r2SCAN gives La3Ag2Tl (P-3m1) a crystal density of 7.97 g/cm^3, an energy above the lowest-energy combination of other phases of 18 meV per atom, a cohesive energy (E_coh) of 3.63 eV per atom and a DOS at the Fermi level of 0.83 per eV per atom.
r2SCAN predicts that NaGaTe₂ (I4̄2d) has a crystal density of 4.27 g/cm^3 and a cohesive energy (E_coh) of 2.83 eV per atom.
r²SCAN+U gives ludwigite-type Cu₂GaO₂(BO₃) a crystal density of 5.55 g/cm^3 and an energy above the lowest-energy combination of other phases of 11 meV per atom.
r²SCAN+rVV10 gives Al₂TeSe (P6̄m2) a crystal density of 3.86 g/cm^3, an energy above the lowest-energy combination of other phases of 49 meV per atom and a cohesive energy (E_coh) of 3.77 eV per atom.
r2SCAN gives Y₆Ir₂O (P2₁/c) a crystal density of 7.31 g/cm^3, an energy above the lowest-energy combination of other phases of 28 meV per atom, a cohesive energy (E_coh) of 5.87 eV per atom and a DOS at the Fermi level of 0.76 per eV per atom.
rev-vdW-DF2 predicts that Nd₂SBr₂ (R3̄m) has a crystal density of 5.59 g/cm^3, an energy above the lowest-energy combination of other phases of -41 meV per atom and a DOS at the Fermi level of 0.33 per eV per atom.
r2SCAN predicts that GdNi₇O₁₂ (Im3̄) has a crystal density of 6.87 g/cm^3, a cohesive energy (E_coh) of 4.92 eV per atom and a DOS at the Fermi level of 0.15 per eV per atom.
r2SCAN predicts that La₂MgFeO₆ (C2/m) has a crystal density of 6.32 g/cm^3, an energy above the lowest-energy combination of other phases of -31 meV per atom and a cohesive energy (E_coh) of 6.09 eV per atom.
r²SCAN+U gives NaGdTi2O6 (Pmc21) a crystal density of 5.51 g/cm^3 and an energy above the lowest-energy combination of other phases of -30 meV per atom.
r²SCAN+D4 predicts that Y₂Cu₂Se (R3̄m) has a crystal density of 6.11 g/cm^3, an energy above the lowest-energy combination of other phases of 24 meV per atom and a DOS at the Fermi level of 0.56 per eV per atom.
r²SCAN+U gives CrGeSbO₆ (P4₂nm) a crystal density of 6.15 g/cm^3 and an energy above the lowest-energy combination of other phases of -1 meV per atom.
r2SCAN gives Mg4VO5 (I4/m) a crystal density of 4.01 g/cm^3, an energy above the lowest-energy combination of other phases of 24 meV per atom and a cohesive energy (E_coh) of 5.38 eV per atom.
rev-vdW-DF2 predicts that TlPm2I2 (R-3m) has a crystal density of 7.06 g/cm^3, an energy above the lowest-energy combination of other phases of 1 meV per atom and a DOS at the Fermi level of 0.38 per eV per atom.
r2SCAN predicts that Sc3Te2S2 (C2/m) has a crystal density of 4.52 g/cm^3, an energy above the lowest-energy combination of other phases of 51 meV per atom, a cohesive energy (E_coh) of 5.01 eV per atom and a DOS at the Fermi level of 0.30 per eV per atom.
r²SCAN+U predicts that CuP₃O₉ (P2₁2₁2₁) has a crystal density of 3.28 g/cm^3 and an energy above the lowest-energy combination of other phases of 59 meV per atom.
r²SCAN+rVV10 predicts that Cs₄Re₆S₁₃ (C2/c) has a crystal density of 6.00 g/cm^3, an energy above the lowest-energy combination of other phases of -8 meV per atom and a cohesive energy (E_coh) of 4.89 eV per atom.